1. Ca2VO4Cl [Pbcm, #57]: r²SCAN phonon free energy at 50 K 62 meV per atom, phonon free energy at 100 K 60 meV per atom, phonon free energy at 200 K 49 meV per atom, phonon free energy at 298 K 29 meV per atom, phonon free energy at 600 K -67 meV per atom, phonon free energy at 1000 K -251 meV per atom
2. YWN3 [Pm]: r²SCAN phonon free energy at 50 K 73 meV per atom, phonon free energy at 100 K 72 meV per atom, phonon free energy at 200 K 63 meV per atom, phonon free energy at 298 K 47 meV per atom, phonon free energy at 600 K -37 meV per atom, phonon free energy at 1000 K -202 meV per atom
3. Cu2ZnSiSe2S2 [Fmm2, #42]: r²SCAN phonon free energy at 50 K 37 meV per atom, phonon free energy at 100 K 34 meV per atom, phonon free energy at 200 K 16 meV per atom, phonon free energy at 298 K -12 meV per atom, phonon free energy at 600 K -138 meV per atom, phonon free energy at 1000 K -365 meV per atom
4. K2LiAlP2 [Ibam]: r²SCAN phonon free energy at 50 K 40 meV per atom, phonon free energy at 100 K 38 meV per atom, phonon free energy at 200 K 23 meV per atom, phonon free energy at 298 K -2 meV per atom, phonon free energy at 600 K -118 meV per atom, phonon free energy at 1000 K -332 meV per atom
5. LiErP4O12 [C2/c, #15]: r²SCAN phonon free energy at 50 K 99 meV per atom, phonon free energy at 100 K 97 meV per atom, phonon free energy at 200 K 90 meV per atom, phonon free energy at 298 K 78 meV per atom, phonon free energy at 600 K 8 meV per atom, phonon free energy at 1000 K -134 meV per atom
6. serrabrancaite (MnPO4·H2O): r²SCAN+U phonon free energy at 50 K 140 meV per atom, phonon free energy at 100 K 139 meV per atom, phonon free energy at 200 K 133 meV per atom, phonon free energy at 298 K 122 meV per atom, phonon free energy at 600 K 62 meV per atom, phonon free energy at 1000 K -65 meV per atom
7. Ba2ZnSnS5 [Cmc2_1, #36]: r²SCAN+rVV10 phonon free energy at 50 K 31 meV per atom, phonon free energy at 100 K 27 meV per atom, phonon free energy at 200 K 7 meV per atom, phonon free energy at 298 K -23 meV per atom, phonon free energy at 600 K -159 meV per atom, phonon free energy at 1000 K -399 meV per atom
8. CaMg2F6 [C2/m, #12]: r²SCAN phonon free energy at 50 K 55 meV per atom, phonon free energy at 100 K 54 meV per atom, phonon free energy at 200 K 43 meV per atom, phonon free energy at 298 K 25 meV per atom, phonon free energy at 600 K -70 meV per atom, phonon free energy at 1000 K -253 meV per atom
9. Y2MnSe4 [Fd-3m, #227]: r²SCAN+rVV10 phonon free energy at 50 K 25 meV per atom, phonon free energy at 100 K 21 meV per atom, phonon free energy at 200 K -2 meV per atom, phonon free energy at 298 K -36 meV per atom, phonon free energy at 600 K -183 meV per atom, phonon free energy at 1000 K -438 meV per atom
10. Li2TaO3 [Immm, #71]: r²SCAN phonon free energy at 50 K 69 meV per atom, phonon free energy at 100 K 67 meV per atom, phonon free energy at 200 K 60 meV per atom, phonon free energy at 298 K 46 meV per atom, phonon free energy at 600 K -33 meV per atom, phonon free energy at 1000 K -193 meV per atom
11. CsCl-type IrAl: r²SCAN phonon free energy at 50 K 43 meV per atom, phonon free energy at 100 K 41 meV per atom, phonon free energy at 200 K 27 meV per atom, phonon free energy at 298 K 4 meV per atom, phonon free energy at 600 K -107 meV per atom, phonon free energy at 1000 K -313 meV per atom
12. BaRhTeO6 [P312, #149]: r²SCAN phonon free energy at 50 K 67 meV per atom, phonon free energy at 100 K 65 meV per atom, phonon free energy at 200 K 55 meV per atom, phonon free energy at 298 K 37 meV per atom, phonon free energy at 600 K -52 meV per atom, phonon free energy at 1000 K -226 meV per atom